amorphous SiO2 with 4.1 OH per nm², butyl(dimethylamino)dimethylsilane adsorbed, 1.45 nm² cell by ωB97M-V//r2SCAN+rVV10 (remark: not checked against measurements; one patch of a glass that a learned potential made; the slab has a lower form) => molecular ΔE_ads (negative for binding) -1.17 eV